Calculated properties

Within GGA-PBEsol, the point defect S_B (site 1 of 2) in Sc₃YB₈ (space group #191) (1 in 16) (remark: doubtful) is found to have a substitution energy of 0.02 eV.
Within GGA-PBEsol, the (0001) surface of Nb3Te4 (space group P63/m) (7.2 Å film) is found to have a density of states within about 0.2 eV of the Fermi level of 0.655 states/eV per atom.